Computed values

| crystal | symmetry | case | functional | remark | result |
|---|---|---|---|---|---|
| Ti2Co5GaB2 | P4/mbm | - | r2SCAN | - | bulk modulus 228 GPa |
| NaCu<sub>2</sub>O<sub>2</sub> | Pnma | - | r2SCAN | - | formation energy -1.0 eV per atom |
| UCu<sub>5</sub>Al<sub>7</sub> | Imm2 | - | r2SCAN | - | mean energy of a set of vacancies 1.15 eV |
| HfSnO4 | Cmmm | - | G₀W₀@r²SCAN (with r²SCAN's spin-orbit coupling added) | - | calculated excess of the least direct gap over the band gap by G0W0 with spin-orbit coupling 0.00 eV |
| Ga<sub>4</sub>SnSb<sub>2</sub>Se | I-4 | - | HSE06 | - | calculated band gap 0.4 eV |
| Er<sub>3</sub>CuGa<sub>3</sub> | C2/m | - | r2SCAN | 4f moments left out | net magnetic moment 0.0 μB per atom |
| V<sub>5</sub>GaC<sub>2</sub> | Immm | temperature: 300 | Boltzmann equation in PET-MAD, on a structure that the potential relaxed and DFT didn't | without scattering by electrons; metallic, and in good metals electrons carry most of the heat; the lattice part leaves out scattering by electrons, so may be too high | mean lattice thermal conductivity at 300 K by the Boltzmann equation in a learned potential 26.20 W/(m K); lattice thermal conductivity in its best direction at 300 K by the Boltzmann equation in a learned potential 38.73 W/(m K); lattice thermal conductivity in its worst direction at 300 K by the Boltzmann equation in a learned potential 17.23 W/(m K); ratio of the best direction's lattice thermal conductivity to the worst's at 300 K by the Boltzmann equation in a learned potential 2.25; mean lattice thermal conductivity with one isotope of each element at 300 K by the Boltzmann equation in a learned potential 26.71 W/(m K); lattice thermal conductivity along a at 300 K by the Boltzmann equation in a learned potential 38.73 W/(m K) |
| GaAl<sub>2</sub>P<sub>3</sub> | Cc | - | r²SCAN, at 300 K with vibrations | - | volume at 300 K with vibrations by r2SCAN 20.60 Å³ per atom |
| Al<sub>3</sub>Se<sub>4</sub> | R-3m | - | r²SCAN+rVV10 | - | bulk modulus 45 GPa |
| NdCo9Si4 | I4/mcm, no. 140 | - | r2SCAN | - | spin polarisation of the current, negative for the minority spin 96 %; lowest plasma frequency of any direction 2.24 eV; highest plasma frequency of any direction 2.39 eV; resistivity times mean free path 29.0 10⁻¹⁶ Ω m²; resistivity times mean free path, along the best axis 26.9 10⁻¹⁶ Ω m²; resistivity times mean free path, along the worst axis 30.2 10⁻¹⁶ Ω m² |
| InAsS | P2<sub>1</sub>/m | (100) facet | r2SCAN | - | adsorption energy of whole CH4 in r2SCAN -0.09 eV |
| Sr<sub>2</sub>Pt<sub>4</sub>SiAs<sub>2</sub> | I-4m2 | (001) facet, sites: 1 | RPA, on RPBE's structures | - | adsorption energy of H in the RPA 0.00 eV; adsorption energy of CO in the RPA -0.55 eV; adsorption energy of H less that of CO in the RPA 0.55 eV |